First-principles data

crystal, space group, system, theory, result
Pt5Cu, Cmmm, "neutral Cu vacancy, 36-atom cell", vdW-DF-C09, density of states N(E) averaged over approximately EF ± 0.4 eV 1.091 states/eV per atom
MgPtPd4, Cmmm, "neutral B interstitial defect, 36-atom supercell", r2SCAN+D3(BJ)-ATM, density of states N(E) averaged over approximately EF ± 0.4 eV 0.780 states/eV per atom
Sc2PbZrO6, Pmn21, "neutral Zr-site vacancy, 40-atom supercell", HSE, average nearest-neighbor outward relaxation at the defect site 0.517 Å; maximum host-atom displacement 0.915 Å
Pb2CdSe3, P-3m1, "(10-10) surface, 7.3 Å film", vdW-DF-C09, ionisation energy 4.9 eV